Q: What does PBEsol+D3(BJ) give for In3PAsSb in No. 156 (remark: doubtful: it includes the strain energy of another functional's geometry)?
A: The heat of formation is 0.0 eV/atom.

Task: estimate the hybrid DFT (HSE06) result for Sb7GaP2As6 in No. 25.
Answer: theoretical bandgap 0.0 eV